freestanding (101)-oriented tetragonal Hf0.5Zr0.5O2 (P42/nmc) thin film with a thickness of 6 cation layers, indexed on a 3.6 × 3.6 × 5.2 Å cell, Hf and Zr in alternate planes, bare, doped with 2 La for Hf and 1 O vacancy per 45 Å² cell, dopants in the outermost cation layer by PBEsol on r2SCAN+rVV10 geometries (remark: not checked against measurements; the doped film is only metastable) -> solution energy (taking up hexagonal La2O3 and giving off monoclinic HfO2) -1.106 eV per La, change on doping in the vacuum-level step (face near the dopants minus far face) -0.44 eV
free-standing (-111) slab of monoclinic (P21/c) ZrO2 with 6 cation layers, Zr-site La doping in the second metal layer, 2 La and 1 vacant O site per 44 Å² of film, uncapped by PBEsol on r2SCAN+rVV10 geometries (remark: not checked against measurements) -> solution energy (taking up hexagonal La2O3 and giving off monoclinic ZrO2) 0.558 eV per La, change on doping in the vacuum-level step (face near the dopants minus far face) -0.66 eV
freestanding (001)-oriented HfO2 thin film 6 cation layers thick, cut from the ferroelectric orthorhombic Pca2_1 phase, polarization along c, 1×2 surface cell, positive and negative polar surfaces bearing 2 OH⁻ and 2 H⁺ respectively, La-doped (2 on Hf sites, with 1 O vacancy, per 52 Å² cell), dopants in the surface cation layer on the positive side by r2SCAN on r2SCAN+rVV10 geometries (remark: not checked against measurements) -> solution energy (taking up hexagonal La2O3 and giving off monoclinic HfO2) -0.837 eV per La